First-principles data

We ran GGA-PBEsol on the band of the antisymmetric C-H stretch of CH3 bonded to Al and Rh (2 modes per cell) at the reacting site after the step AlMe3 → AlMe2* + Me* on bare rhodium (111) substrate (in-plane cell area of 1.0 nm²) (remark: the product may have lower forms) and found that its mean bond distance of the stretching bonds is 1.110 Å.
When the band of the symmetric C-H stretch of CH3 bonded to Al (one mode per cell) at the reacting site after the step AlMe3 → AlMe2* + Me* on bare molybdenum (110) substrate (in-plane cell area of 1.1 nm²) is calculated with GGA-PBEsol (remark: the product may have lower forms), the mean bond distance of the stretching bonds is 1.104 Å.
When the band of the O-H stretch of OH bonded to Si (one mode per cell) at the reacting site after the step O-SiMe3* + BCl3 → O-BCl2* + SiMe3Cl (earlier: SiMe3(NMe2) binds at O-H and loses NMe2 as HNMe2) on hydroxylated α-cristobalite SiO₂(101) (single silanols, 4.9 OH/nm²) (in-plane cell area of 1.6 nm²) is calculated with GGA-PBEsol (remark: the product may have lower forms), the mean bond distance of the stretching bonds is 0.973 Å.
We ran r²SCAN+rVV10 on the band of the Si-H stretch of SiH bonded to Ge and two Si (one mode per cell) beside the reacting site before the step GeH4(g) → GeH3* + H* (at two bonded surface atoms (bare Ge and bare Ge)) on otherwise hydrogen-terminated Si(110) surface (in-plane cell area of 1.3 nm²) and found that its mean bond distance of the stretching bonds is 1.497 Å and its axial component of the bond's Cartesian interatomic force constant is 15.6 eV/Å².
We ran GGA-PBEsol on the band of the antisymmetric Mo-Cl stretch of Cl bonded to Mo and Ru (one mode per cell) at the reacting site after the step MoCl3* → MoCl2* + Cl* (earlier: MoCl5 dissociates at its bond to Cl, then the fragment gives Cl to the face) on bare ruthenium (0001) substrate (in-plane cell area of 1.0 nm²) (remark: other bonds also changed, which the equation doesn't show; the product may have lower forms) and found that its mean bond distance of the stretching bonds is 2.335 Å.
We ran rev-vdW-DF2 on the band of the C-C stretch of CH3 bonded to C (mixed with the N-C stretch of CH3 bonded to N; one mode per cell) at the reacting site after the step N-Hf(NH2)(NEtMe)2* + NH3 → N-Hf(NH2)2(NEtMe)* + HNEtMe (earlier: Hf(NEtMe)4 binds at N-H and loses NEtMe as HNEtMe, then NH3 replaces the grafted group's NEtMe with NH2, releasing HNEtMe) on (0001) face of beta-Si₃N₄ carrying 6.0 NH₂ sites and 6.0 NH sites per nm² (in-plane cell area of 1.5 nm²) (remark: the product may have lower forms) and found that its mean bond distance of the stretching bonds is 1.523 Å.
When the band of the antisymmetric C-H stretch of CH2 bonded to two C (one mode per cell) at the reacting site after the step Ru(chd)(CO)3 → Ru(chd)(CO)2* + CO (chd = 1,3-cyclohexadiene) on hydroxylated α-Al2O3(0001), with 15.3 bridging OH per nm² (1.4 nm² cell) is calculated with r²SCAN+rVV10 (remark: the product may have lower forms), the mean bond distance of the stretching bonds is 1.094 Å and the axial component of the bond's Cartesian interatomic force constant is 29.4 eV/Å².
When the band of the antisymmetric C-H stretch of CH3 bonded to Si (6 modes per cell) at the reacting site after the step SiMe3(NMe2) → SiMe3* + NMe2* on bare Cu(111) (0.9 nm² cell) is calculated with GGA-PBEsol (remark: the product may have lower forms), the mean bond distance of the stretching bonds is 1.105 Å.